First-principles data

[PBEsol on HSE06 geometries] HfZrO4 (Pc), Al on Hf's site next to W on Hf's site, polar orthorhombic phase, Hf and Zr in alternate (001) planes, charge -2, spin 3/2, about C1 symmetry, nucleus: Zr with 7 O at 2.04 to 2.24 Å, 3.39 Å from the atom with the most spin (remark: hardly checked against measurements for such a metal; the isotropic part is numerically unsure by about 3 MHz; the isotropic part lacks core polarization): a_iso(⁹¹Zr) = -7.60 MHz
[HSE06 hybrid DFT] monoclinic ZrO₂, Y(Zr)-Ta(Zr), charge -1, spin 1/2, about C1 symmetry, nucleus: Zr with 7 O at 2.07 to 2.26 Å, 3.46 Å from the atom with the most spin (remark: hardly checked against measurements for such a metal; the isotropic part is numerically unsure by about 3 MHz; the isotropic part lacks core polarization): a_iso(⁹¹Zr) = -5.46 MHz